crystal, space group, case, observed, theory, remark, result
CoPt3Se8, "R-3m, No. 166", -, -, r2SCAN+rVV10, -, average volume per atom 21.3 Å^3/atom
ordered K0.25Na1.75O, "P3m1, No. 156", -, -, PBEsol, doubtful, c-axis length 4.926 Å
HfZrTiS3Se3, Cm, -, -, BEEF-vdW, doubtful: the gap is so narrow that the bands may be inverted, orientationally averaged effective hole mass (harmonic average) 0.264 m_0
O4Sr2Zr(010) slab, "Pbam, No. 55", 15.3-Å-thick slab, -, HSE06, -, calculated bandgap 4.16 eV
ordered Hf0.75Zr0.25WAg, "I4mm, No. 107", -, -, r2SCAN+SOC, -, calculated bandgap 0.00 eV
SrYAgSTe2, Cmcm, "(010) surface, 14.3 Å film", -, HSE06, -, VBM depth below vacuum 3.88 eV
Ge4Ir3Pt, "Pm, No. 6", -, -, HSE12s, -, DOS near E_F (about ±0.4 eV) 0.281 states/eV per atom
ScCr2Ga4, I4/mmm, "(101) surface, 11.8 Å film", -, r2SCAN+rVV10, doubtful, E_vac − E_F 4.71 eV
ordered In0.625Al0.375P0.875Sb0.125, "Pm, No. 6", "neutral antisite In on the P sublattice (site 7 of 7), pure-element reservoirs, 32-atom supercell", -, WC, doubtful: it includes the strain energy of another functional's geometry, E_f 2.32 eV
Nb4GaGe, P4/mcc, "(101) surface, 8.0 Å film", -, HSE06, doubtful: it includes the strain energy of another functional's geometry, surface energy γ 2.31 J m-2
alpha-gallium sesquioxide(11-20) slab, -, 5.0-Å-thick slab, "bulk Ga2O3 (corundum, R-3c): smallest direct gap 5.32 eV", PBEsol, -, calculated minimum direct energy gap 1.608 eV
platinum disulphide, "P63mc, No. 186", "atomically thin sheet, 1L", -, sX-LDA, -, EA 4.84 eV
FeLa(11-20) slab, "R-3m, No. 166", 5.9-Å-thick slab, -, HSEsol, doubtful, E_vac − E_F 2.81 eV
SrAg6In4, P3, "Ge substituting for In (11-fold site), 1 in 12", -, HSE06, -, substitution energy E_sub 0.48 eV
rubidium hexafluorohafnate(IV), "P-3m1, No. 164", "(11-20) slab, 9.1-Å-thick slab", -, r2SCAN, -, surface energy γ 0.34 J m-2
Cu15In4, "P4/mmm, No. 123", "Pb atom occupying an In lattice site (site 1 of 2), 25% Pb doping", -, r2SCAN, -, unit-cell parameter a 3.845 Å; c-axis length 18.04 Å; mean dopant-site bond length (CN = 12) 2.750 Å; relative change in mean atomic volume 1.799 %